Compound  Symmetry  System  Theory  Remark  Result
Fr2CuBr5  P4/mmm  -  LAK  -  N(E) within ~0.2 eV of E_F 0.511 states/eV per atom
rhombohedral La2RuLi3  R-3m, no. 166  -  HSE06  -  N(E) within ~0.2 eV of E_F 0.348 states/eV per atom
TaIr2Cu  P4/mmm  on the lattice of TaCo2Cu  SCAN  -  N(E) within ~0.2 eV of E_F 0.135 states/eV per atom
tetragonal TiMg  P4/nmm, no. 129  -  r2SCAN  doubtful  N(E) within ~0.2 eV of E_F 0.524 states/eV per atom; average electron speed at the Fermi level 2.980 10⁵ m/s
monoclinic TiMoSi2  C2/m, no. 12  at the lattice parameters of TiNbSi2  MS-B86bl  -  N(E) within ~0.2 eV of E_F 0.662 states/eV per atom; average electron speed at the Fermi level 4.613 10⁵ m/s
cubic Ba2HgGe  Fm-3m, no. 225  -  LDA  -  N(E) within ~0.2 eV of E_F 0.156 states/eV per atom; average electron speed at the Fermi level 3.987 10⁵ m/s
tetragonal TiCo2Al2  I4/mmm, no. 139  6 GPa  PBEsol+SOC  -  N(E) within ~0.2 eV of E_F 0.865 states/eV per atom; max. atomic spin moment m_s 1.237 Bohr magnetons; maximum absolute local orbital moment 0.042 Bohr magnetons
In3Al  Cmmm  -  r2SCAN  -  N(E) within ~0.2 eV of E_F 0.423 states/eV per atom; polarization-averaged intraband plasma energy 11.20 eV; ρ_0λ averaged over transport directions 6.567 10⁻¹⁶ Ω m²